Calculated properties

r2SCAN+rVV10 with dielectric-dependent hybrid r2SCAN band edges run on magnesium germanium arsenide (110) with an AlGaAs₂(112) [zincblende (110)] overlayer (remark: not checked against measurements) finished: Ev(AlGaAs₂) - Ev(MgGeAs₂) = 0.07 eV, Ec(AlGaAs₂) - Ec(MgGeAs₂) = 0.24 eV
r2SCAN+rVV10 with HSE06 band edges run on hexagonal gallium nitride (11-20) with a CaGeN₂(001) overlayer finished: Ev(CaGeN₂) - Ev(GaN) = -0.78 eV, Ec(CaGeN₂) - Ec(GaN) = 0.03 eV
r2SCAN+rVV10 with HSE06 band edges run on sodium chloride (110) with a potassium hexachlorostannate (110) overlayer finished: Ev(K₂SnCl₆) - Ev(NaCl) = -0.02 eV, Ec(K₂SnCl₆) - Ec(NaCl) = -3.01 eV
r2SCAN+rVV10 with HSE06 band edges run on P63/mmc WS2(0001) on P42/mnm SnO2(101) finished: Ev(WS₂) - Ev(SnO₂) = 2.50 eV, Ec(WS₂) - Ec(SnO₂) = 1.15 eV
r2SCAN+rVV10 with HSE06 band edges run on I-42d ZnSnAs2(100) on P21/c TlAsS2(001) finished: Ev(ZnSnAs₂) - Ev(TlAsS₂) = 1.35 eV, Ec(ZnSnAs₂) - Ec(TlAsS₂) = -0.17 eV
r2SCAN+rVV10 with HSE06 band edges run on P-4m2 CdZnTe2(100) [zincblende (110)] on Pnma YScO3(100) finished: Ev(CdZnTe₂) - Ev(YScO₃) = 2.48 eV, Ec(CdZnTe₂) - Ec(YScO₃) = -2.30 eV
r2SCAN+rVV10 with HSE06 band edges run on germanium(110) with a Sr₂SnS₄(010) overlayer finished: Ev(Sr₂SnS₄) - Ev(Ge) = -1.79 eV, Ec(Sr₂SnS₄) - Ec(Ge) = 1.12 eV
r2SCAN+rVV10 with HSE06 band edges run on lead sulfide (111) with an yttrium orthovanadate (100) overlayer finished: Ev(YVO₄) - Ev(PbS) = -4.20 eV
r2SCAN+rVV10 with dielectric-dependent hybrid r2SCAN band edges run on magnesium silicon arsenide (101) with a cadmium germanium arsenide (101) overlayer, coincidence cell 2 (remark: not checked against measurements) finished: Ev(CdGeAs₂) - Ev(MgSiAs₂) = 0.68 eV, Ec(CdGeAs₂) - Ec(MgSiAs₂) = -0.84 eV
r2SCAN+rVV10 with HSE06 band edges run on lanthanum oxyorthosilicate (100) with a t-ZrO₂(001) overlayer finished: Ev(ZrO₂) - Ev(La₂SiO₅) = -0.92 eV, Ec(ZrO₂) - Ec(La₂SiO₅) = -1.47 eV
r2SCAN+rVV10 with HSE06 band edges run on P63/mmc WSe2(0001) on P63/mmc LaSeF(0001) finished: Ev(WSe₂) - Ev(LaSeF) = -0.53 eV, Ec(WSe₂) - Ec(LaSeF) = -1.57 eV
r2SCAN+rVV10 with HSE06 band edges run on R-3c AlF3(01-12) on I-42d SiO2(001) finished: Ev(AlF₃) - Ev(SiO₂) = -1.53 eV, Ec(AlF₃) - Ec(SiO₂) = 1.38 eV
r2SCAN+rVV10 with HSE06 band edges run on tin sesquisulfide (001) with a cadmium diarsenide (110) overlayer finished: Ev(CdAs₂) - Ev(Sn₂S₃) = 0.75 eV, Ec(CdAs₂) - Ec(Sn₂S₃) = 0.43 eV
r2SCAN+rVV10 with HSE06 band edges run on strontium metaniobate (010) with a rhombohedral barium titanate (11-20) overlayer finished: Ev(BaTiO₃) - Ev(SrNb₂O₆) = 0.43 eV, Ec(BaTiO₃) - Ec(SrNb₂O₆) = -0.42 eV
r2SCAN+rVV10 with HSE06 band edges run on magnesium germanide (111) with a strontium titanate (110) overlayer finished: Ev(SrTiO₃) - Ev(Mg₂Ge) = -3.26 eV, Ec(SrTiO₃) - Ec(Mg₂Ge) = -0.34 eV
r2SCAN+rVV10 run on zinc tin arsenide (110) with a cadmium tin arsenide (110) overlayer (remark: not checked against measurements) finished: Ev(CdSnAs₂) - Ev(ZnSnAs₂) = -0.09 eV, Ec(CdSnAs₂) - Ec(ZnSnAs₂) = -0.37 eV